Calculated properties

Calculations on CsRb5O2Br2 (I4/mmm) with MACE-MPA-0 (machine-learned potential) (remark: doubtful: the cell and its end members may not have kept one structure) yield a Rb3OBr–Cs3OBr mixing energy (Pm-3m endmembers as reference) of 3.194 meV atom⁻¹.